amorphous SiO2 with 4.1 OH per nm², MoF6 adsorbed on a full inhibitor layer of acetylacetone (enol) (bound by Hacac → C5H7O2* + H*; 0.7 per nm²), 1.45 nm² cell
functional: transition-state theory on HSE06-D3(BJ)//r²SCAN+rVV10
remark: not checked against measurements; one patch of a glass that a learned potential made; the slab has a lower form; with estimated vibrations
Arrhenius parameter Ea of molecular desorption at 400 °C: 0.61 eV
log10 of the first-order rate constant for molecular desorption in s⁻¹ at 250 °C: 9.4
log10 of the first-order rate constant for molecular desorption in s⁻¹ at 400 °C: 10.7
log10 of the first-order rate constant for molecular desorption in s⁻¹ at 550 °C: 11.5